alpha-manganese gallium sulfide | DFT (r2SCAN) | gap slope with pressure: 29.1 meV/GPa | theoretical gap slope with log volume: -1.26 eV | theoretical least direct gap slope with log volume: -1.08 eV | log moment slope with log volume: 0.11 | hydrostatic bulk modulus: 43.4 GPa